We ran rMS-RPBEl on ScAgCuAl in F-43m and found that its volume is 16.5 Å³/atom.